Within HSE06 hybrid DFT, the (11-20) surface of NaLiO2 (space group P63/mmc) (4.9 Å film) is found to have a calculated minimum direct energy gap of 3.531 eV. Within r2SCAN meta-GGA, Al3NiCa3Si2 (space group No. 189) (remark: doubtful) is found to have an electronic density of states near the Fermi level (within about 0.2 eV) of 0.432 states/eV per atom. Within HSE06 hybrid DFT, a neutral platinum vacancy in PtZr2Ge2 (space group No. 127) (30-atom cell) (remark: doubtful: the average over energy may be far from the value at the Fermi level itself, and can even change the other way) is found to have an electronic density of states near the Fermi level (within about 0.4 eV) of 0.378 states/eV per atom. An iridium atom occupying a cobalt lattice site (next to 7 Si) in Co5Ru3Si8 (space group No. 146) (1 in 10) was studied in r2SCAN meta-GGA (remark: doubtful: the average over energy may be far from the value at the Fermi level itself, and can even change the other way), where its electronic density of states near the Fermi level (within about 0.4 eV) equals 0.302 states/eV per atom. Within GGA-PBEsol, the Ga2Mg4Sr(100) surface (space group No. 65) (6.8 Å film) is found to have a surface energy σ of 0.9 J/m2. Ni4Pt4Fe2Mn (space group No. 71) was studied in GGA-PBEsol, where its net magnetic moment μ equals 1.1 μ_B/atom. Within HSE06 hybrid DFT, an aluminum atom occupying a zinc lattice site in ZnSr2NSb (space group No. 11) (1 in 8) (remark: doubtful: a hybrid seldom loses a moment, so this one has probably kept a false state from its start) is found to have a calculated widest DOS gap near the Fermi level EF of 0.870 eV, a calculated HOMO-LUMO energy gap ΔEHL of 0.000 eV, a total spin magnetic moment of the cell of 0.000 μ_B and a maximum site-projected spin moment of 0.000 μ_B. Within r2SCAN meta-GGA, a bismuth atom occupying a tellurium lattice site (site 2 of 3) in a sheet of ordered MoS0.5Te1.5 (1 in 18) is found to have a calculated widest DOS gap near the Fermi level EF of 0.974 eV and a calculated HOMO-LUMO energy gap ΔEHL of 0.000 eV.